TaZrB4 (P6/mmm) by DFT (r2SCAN) → mass density 9.05 g/cm3, atomisation energy per atom 7.29 eV/atom, electronic density of states at the Fermi level N(E_F) 0.211 per eV per atom
MoCs2Br4 (P4/mmm) by r²SCAN+rVV10 → magnetic moment per atom 0.00 μB per atom
CrCoCl4 (Fdd2) by r²SCAN+U → formation enthalpy -1.17 eV/atom
CoLaSi (P4/nmm) by DFT-PBEsol → formation enthalpy -0.72 eV/atom
HfLa3As5 (P6_3/mcm), non-spin-polarized by DFT (r2SCAN) → volume 24.1 Å^3/atom
Na2PdBr4 (P21/c) by r²SCAN+rVV10 → magnetic moment per atom 0.00 μB per atom
LiBC (lithium borocarbide) (P6_3/mmc) by derived from r²SCAN and from AFQMC on cohesion (with the RPA's size correction) → AFQMC cohesive energy density 0.723 eV/Å³
NaCoMoO5H (Cc) by r²SCAN+U → mass density 3.86 g/cm3, formation energy ΔE_cp relative to the most competing phases 31 meV/atom